formula	space group	case	theory	V/N [Å³ per atom]
Mo$_{8}$Cr	I4/mmm	+1% biaxial strain parallel to (001)	DFT-PBEsol	15
Ni2Cu4Al	R3m	-0.8% biaxial strain in the (0001) plane	EAM (force field)	12